DFT results

tBuNH2 adsorbed on bare Ru(0001), intact molecule, surface coverage 0.99 nm^-2 by vdW-DF2 → shortest bond length between an N atom of the adsorbate and an Ru atom of the surface 2.35 Å